r²SCAN+rVV10 gives the band of the antisymmetric Si-Cl stretch of Cl bonded to Si (one mode per cell) at the reacting site before the step O-H* + O-Si(nPr)Cl2* → (O)2Si(nPr)Cl* + HCl (earlier: Si(nPr)Cl3 binds at O-H and loses Cl as HCl) on a-SiO$_{2}$ terminated by OH at an areal density of 4.1 nm⁻² (1.5 nm² cell) (remark: such values missed their lab check in r2SCAN+rVV10; one small patch, and a learned potential made the glass) a ν̃_harm of 578 cm-1 and a harmonic wavenumber ν̃ of the deuterated analogue (D instead of H) of 572 cm-1.